Compound  Symmetry  Case  Method  Result
AgHg2InTe4  I-42m  -  r2SCAN+rVV10  B_0 44 GPa
monoclinic ordered SiSe₀.₅S₀.₅  P2₁/m, no. 11  -  r2SCAN+rVV10  magnetic moment per atom 0.0 μ_B/atom
Pd13Te2  P-1  (010) surface  r²SCAN  work function φ 4.8 eV
rhombohedral Mn₃Mg₂O₈  R-3m, no. 166  -  r2SCAN+U  Λ_50 (r2SCAN+U phonon BTE, 300 K) 69.2 nm; r2SCAN+U BTE 4ph share of heat-carrying phonon scattering at T = 300 K 3.9 %
Ag2MgSiS4  I-42m  -  r²SCAN  enthalpy of formation -0.8 eV atom⁻¹
monoclinic Hg₆Si₂O₇(0 2 1) surface  C2/m, no. 12  -  r²SCAN  surface energy 0.4 J/m^2
monoclinic K₃CaHP₂O₈  Cm, no. 8  -  HSE06+D3  enthalpy of formation -2.5 eV atom⁻¹
K6Co2O7  P21/c  (10-2) surface  r2SCAN+U  VBM depth below vacuum 3.7 eV
monoclinic ScLiSi₂O₆  C2/c, no. 15  -  r²SCAN  magnetic moment per atom 0.0 μ_B/atom
tetragonal Mg₄CsP₃  P4/mmm, no. 123  -  HSE  magnetic moment per atom 0.0 μ_B/atom
RbCO2N4  P-1  (100) surface  r²SCAN  surface energy 0.2 J/m^2
trigonal Mg₆N₃I₂Br  P-3m1, no. 164  -  DD-RSH-CAM with spin-orbit coupling  offset of the lowest direct gap above the band gap calculated with DD-RSH-CAM 0.00 eV
tetragonal BeAg₂SiTe₄  I-4, no. 82  -  r²SCAN  a-axis lattice thermal conductivity at 300 K (r2SCAN, phonon BTE) 1.66 W/(m K); κ_lat,b (300 K, BTE, r2SCAN) 1.66 W/(m K); lattice thermal conductivity along [001] at 300 K obtained by solving the BTE with r2SCAN force constants 1.42 W/(m K); cutoff MFP giving half of the total lattice thermal conductivity at 300 K by the BTE with the r2SCAN meta-GGA 57.8 nm; isotropic average of the lattice thermal conductivity tensor at 300 K without isotopic disorder (phonon Boltzmann equation, r2SCAN meta-GGA) 1.60 W/(m K); r2SCAN BTE 4ph share of heat-carrying phonon scattering at T = 300 K 19.5 %
Zn3TeSe2  Cc  wavelength: 580, thickness: 500, diameter: 5, bias: 0, gap: G0W0, bands: semilocal  G0W0 from r2SCAN, with r2SCAN's spin-orbit correction  calculated absorber energy bandgap (E_g) in the photodiode 2.25 eV
rhombohedral Mg₄TeSe₂S  R-3m, no. 166  -  r2SCAN+rVV10  crystallographic density D_x 4.11 g/cm³; ΔE vs. competing phases 54 meV per atom; atomization energy per atom 3.65 eV atom⁻¹
orthorhombic AuY₂Si₃  Fmmm, no. 69  -  r²SCAN  ratio of the two largest principal plasma energies (smaller/larger) 0.99; fraction of incident solar radiation absorbed by a flat surface 49 %; daylight transmittance at a film thickness of 10 nm 21 %; negative of the ratio of the real to the imaginary part of the permittivity at 633 nm 0.00; reflectance at 633 nm 52 %; reflectivity difference ΔR between polarisations at λ = 633 nm 3 points